When B27 TiSi is calculated with phonons alone in r2SCAN, at 300 K, the mean free path of electrons at 300 K in r2SCAN, with any correction for spin-orbit coupling is 16.0 nm and the phonon-limited resistivity at 300 K is 20.86 μΩ cm. Experimentally, it has a resistivity of 63 μΩ cm (orthorhombic).

When N1 Pb1 Ti3 (Cmcm, orthorhombic) is calculated with the Boltzmann equation for a metal (on r2SCAN's electron-phonon coupling, with PBEsol's spin-orbit correction), the mean free path of electrons at 300 K in r2SCAN, with any correction for spin-orbit coupling is 3.2 nm, the phonon-limited resistivity at 300 K in r2SCAN, with any correction for spin-orbit coupling is 60.25 μΩ cm, the resistivity at 300 K of a square wire 8 nm wide in r2SCAN, with any correction for spin-orbit coupling is 33.4 μΩ cm, the Drude lifetime of the electrons at 300 K in r2SCAN, with any correction for spin-orbit coupling is 10.0 fs, the ratio of the highest to the lowest resistivity by direction is 6.33 and the phonon-limited resistivity at 300 K along the best direction is 28.01 μΩ cm.

When BaInSn (P63/mmc) is calculated with the Boltzmann equation for a metal (on r2SCAN's electron-phonon coupling, with PBEsol's spin-orbit correction), the mean free path of electrons at 300 K in r2SCAN, with any correction for spin-orbit coupling is 10.0 nm, the phonon-limited resistivity at 300 K in r2SCAN, with any correction for spin-orbit coupling is 119.44 μΩ cm, the resistivity at 300 K of a square wire 8 nm wide in r2SCAN, with any correction for spin-orbit coupling is 183.6 μΩ cm, the Drude lifetime of the electrons at 300 K in r2SCAN, with any correction for spin-orbit coupling is 16.0 fs, the ratio of the highest to the lowest resistivity by direction is 1.01 and the phonon-limited resistivity at 300 K along the best direction is 119.06 μΩ cm.

We ran the Boltzmann equation for a metal (on r2SCAN's electron-phonon coupling, with PBEsol's spin-orbit correction) on RbNa3Hg4 (Pmma) and found that its mean free path of electrons at 300 K in r2SCAN, with any correction for spin-orbit coupling is 5.5 nm, its phonon-limited resistivity at 300 K in r2SCAN, with any correction for spin-orbit coupling is 51.48 μΩ cm, its resistivity at 300 K of a square wire 8 nm wide in r2SCAN, with any correction for spin-orbit coupling is 49.3 μΩ cm, its Drude lifetime of the electrons at 300 K in r2SCAN, with any correction for spin-orbit coupling is 7.6 fs, its ratio of the highest to the lowest resistivity by direction is 2.89 and its phonon-limited resistivity at 300 K along the best direction is 33.23 μΩ cm.

We ran the Boltzmann equation for a metal (on r2SCAN's electron-phonon coupling, with PBEsol's spin-orbit correction) on Os1 Ru2 V5 (I4/mmm, tetragonal) and found that its mean free path of electrons at 300 K in r2SCAN, with any correction for spin-orbit coupling is 4.5 nm, its phonon-limited resistivity at 300 K in r2SCAN, with any correction for spin-orbit coupling is 38.12 μΩ cm, its resistivity at 300 K of a square wire 8 nm wide in r2SCAN, with any correction for spin-orbit coupling is 47.5 μΩ cm, its Drude lifetime of the electrons at 300 K is 10.2 fs, its ratio of the highest to the lowest resistivity by direction in r2SCAN, with any correction for spin-orbit coupling is 1.62 and its phonon-limited resistivity at 300 K along the best direction in r2SCAN, with any correction for spin-orbit coupling is 33.25 μΩ cm.

We ran phonons alone in r2SCAN, at 300 K on D019 YAl3 (P63/mmc) and found that its mean free path of electrons at 300 K in r2SCAN, with any correction for spin-orbit coupling is 12.3 nm and its phonon-limited resistivity at 300 K in r2SCAN, with any correction for spin-orbit coupling is 15.31 μΩ cm.

When Nb7B4C4 (Immm) is calculated with phonons alone in r2SCAN, at 300 K, the mean free path of electrons at 300 K in r2SCAN, with any correction for spin-orbit coupling is 9.6 nm and the phonon-limited resistivity at 300 K is 27.78 μΩ cm.

We ran phonons alone in r2SCAN, at 300 K on Ge1 N1 Ti3 (Cmcm, orthorhombic) and found that its mean free path of electrons at 300 K in r2SCAN, with any correction for spin-orbit coupling is 5.7 nm and its phonon-limited resistivity at 300 K is 30.74 μΩ cm.